DFT results

a-SiO$_{2}$ surface with OH coverage of 4.1 nm⁻², etch step (*O)SiF3 + H(g) → *OH + SiF3(g) (H• breaking the last Si-O back bond, from the O side; once the site has reacted with 2 HF), initial bond lengths at the reacting Si: Si–F 1.56, 1.57 and 1.57, Si–O 1.60 Å, cleaved bond 1.60 Å, 1.45 nm² supercell by RPBE//r2SCAN+rVV10 (remark: not checked against measurements; one patch of a glass that a learned potential made; one site of one small amorphous model; the surface is metastable, as it has a lower form) → reactant adsorption energy (negative if bound) 0.09 eV, overall reaction energy (isolated reactants to isolated products) 0.17 eV